First-principles data

With optB88-vdW, we obtain for Mg replacing In in Au₃InBi₂ (space group No. 12) (1 in 6) (remark: doubtful: it includes the strain energy of another functional's geometry) a substitution energy of -0.48 eV.

Calculations on the (100) surface of SrCo2GeP (space group I4mm) (5.7 Å film) with PBEsol+DMFT yield a highest long-lived on-site d-electron moment in the paramagnetic (PM) phase of 0.465 μB, an instantaneous d-shell moment (maximum over sites) of 1.428 μB and a mass enhancement m*/m of 1.526.

As measured, MgSe (zinc blende, F-43m) has a band gap of 4.05 eV (300 K). With evGW@r²SCAN, we obtain for rocksalt MgSe a theoretical largest eigenvalue gap in the neighborhood of the Fermi level of 3.027 eV and a theoretical energy gap between occupied and unoccupied states of 3.027 eV.

With r²SCAN, we obtain for Ta₆MnFeIr₈ (space group No. 71) an atomic volume of 15.4 Å^3/atom.

With LDA, we obtain for the (11-20) surface of Cs2SnHgBr6 (space group R-3) (12.0 Å film) a theoretical band-gap energy of 1.07 eV.

Calculations on Sc replacing Hf in a sheet of HfSn₂Se₆ (1 in 4) with LDA (remark: doubtful: it includes the strain energy of another functional's geometry) yield a substitution energy of -0.12 eV.

Calculations on Al substituting for Ge (next to 3 Si and 1 Sn) in Sn2Ge3Si3 (space group P3m1) (under -1.5% of biaxial strain in the (0001) plane (on the ordered crystal's own axes), 8.33% Al) with PBEsol yield a lattice parameter a of 4.033 Å, a lattice parameter c of 13.61 Å, a doped-site bond distance d_avg, averaged over the 4 nearest neighbours of 2.485 Å and a volume change per atom of 0.471 %.

Calculations on Al replacing Ge in Na₂Ga₂GeSe₆ (space group No. 43) (1 in 4) with DD-r²SCANH yield a theoretical energy gap between occupied and unoccupied states of 0.000 eV, a total spin moment per cell of 1 μB and a highest spin moment of any atom of 0.175 μB.

Calculations on Ga replacing Cu in CuO (space group No. 131) (1 in 16) with r²SCAN yield a substitution energy of -1.50 eV.

With BEEF-vdW, we obtain for Pu2SOF2 (space group P-4m2) a net magnetic moment μ of 1.67 μB/atom.

Calculations on N substituting for P (6-fold site) in WP2 (space group C2/m) (1 in 24) with vdW-DF yield a DOS within ~0.4 eV of EF of 0.344 states/eV per atom.

Calculations on a (0001)-oriented surface of VAu₃ (space group No. 194) (6.9 Å film) with r²SCAN (remark: not the ground state) yield an avg. NN distance rNN of 2.838 Å, a film thickness measured between the outermost atomic centers of 4.865 Å and a minimum nearest-neighbour distance of 2.796 Å.

Calculations on a (101)-oriented surface of Sc₃Ru₂Co (space group No. 123) (11.9 Å film) with r²SCAN yield an avg. NN distance rNN of 2.646 Å, a film thickness measured between the outermost atomic centers of 10.71 Å and a minimum nearest-neighbour distance of 2.546 Å.

With N12, we obtain for vanadium replacing Nb (site 3 of 3) in HfNb₃CN₂ (space group No. 5) (1 in 15) a DOS within ~0.4 eV of EF of 0.433 states/eV per atom.

Calculations on Al replacing Hg in KHgC₂N₂I (space group No. 63) (1 in 6) with LDA (remark: doubtful: it includes the strain energy of another functional's geometry) yield a substitution energy of -0.42 eV.

Calculations on TaW2S4Te2 (space group Cm) with rev-vdW-DF2 yield a ΔHf of -0.71 eV per atom.

Calculations on a (110)-oriented surface of Y₂SiSe (space group No. 141) (8.1 Å film) with HISS yield a workfunction of 3.79 eV.

With r²SCAN, we obtain for a (110)-oriented surface of CoPtZn₂ (space group No. 225) (8.3 Å film) (remark: doubtful) a spin polarization near EF of -27.62 %.

Calculations on a (100) film of BaPdInSn2 (about 10 Å thick (on the ordered crystal's own axes), with Al for the outermost In) with r²SCAN yield a workfunction of 3.63 eV.

With optB86b-vdW, we obtain for KRhTe₂ (space group No. 164) a theoretical largest eigenvalue gap in the neighborhood of the Fermi level of 0.436 eV and a theoretical energy gap between occupied and unoccupied states of 0.436 eV.

With r²SCAN, we obtain for Sr₄Ag₂Cu₂BiAs₃ (space group No. 44) a mean separation ⟨d⟩ between bismuth and its 3 closest neighbors of 2.718 Å.

With WC, we obtain for a (11-20)-oriented surface of MgHg₃SeTe₃ (space group No. 160) (4.5 Å film) an IP of 5.42 eV.

Calculations on a neutral vacant In site in Ti₅In (space group No. 189) (36-atom cell) with OFR2 yield a DOS within ~0.4 eV of EF of 1.203 states/eV per atom.

With HISS, we obtain for a (10-10)-oriented surface of Fe₅Sn (space group No. 164) (3.5 Å film) (remark: doubtful) a spin polarization near EF of 42.78 %.

With optPBE-vdW, we obtain for the (10-10) surface of AgCuF6 (space group R-3) (4.5 Å film) an EA of 8.48 eV.

Calculations on Br substituting for S in Na2Al2SSe3 (space group C2) (1 in 6) with vdW-DF3-opt1 (remark: doubtful) yield a substitution energy of 1.83 eV.

Calculations on P replacing S in BaAl₂S₂Se₂ (space group No. 66) (1 in 8) with PBEsol+D3 (remark: doubtful: it includes the strain energy of another functional's geometry) yield a substitution energy of 3.14 eV.

With HSE06, we obtain for a (100)-oriented surface of InRhO₃ perovskite (8.1 Å film) a theoretical band-gap energy of 1.74 eV.

Calculations on a (10-10)-oriented surface of ScPd₂Ga (space group No. 194) (7.4 Å film) with r²SCAN yield a workfunction of 3.89 eV.

Calculations on Se replacing S (site 1 of 3) in La₃MnGaS₇ (space group No. 173) (1 in 14) with SevenNet-0 (machine-learned potential) (remark: not the ground state) yield a substitution energy of 0.32 eV.

Calculations on CsVS₃ (space group No. 2) with HSE06 (remark: doubtful) yield a theoretical band-gap energy of 1.11 eV.

Calculations on a (010)-oriented surface of Sr₂SiO₄ (space group No. 11) (14.2 Å film) with HISS yield a theoretical band-gap energy of 5.82 eV.